DFT results

- m-zirconium dioxide, Y(Zr)–Cl(O), charge +1, spin 1/2, on the O site with 3 Zr at a mean 2.09 Å, about C1 symmetry, nucleus: Zr with 6 O at 2.04 to 2.23 Å and 1 Cl at 2.57 Å, 4.92 Å from the atom with the most spin: r2SCAN on HSE06 geometries (remark: this charge is never the stable one; the isotropic part is numerically unsure by about 3 MHz; the isotropic part lacks core polarization; in a test radical the isotropic part was over 25% off the all-electron value) a_iso(⁹¹Zr) -8.45 MHz
- HZO (Pc), Hᵢ–Sr(Hf), polar orthorhombic phase, Hf and Zr in alternate (001) planes, charge 0, spin 1/2, about C1 symmetry, nucleus: Zr with 7 O at 2.02 to 2.29 Å, 4.02 Å from the atom with the most spin: HSE06 (remark: this charge is never the stable one; the isotropic part is numerically unsure by about 3 MHz; the isotropic part lacks core polarization) a_iso(⁹¹Zr) -16.4 MHz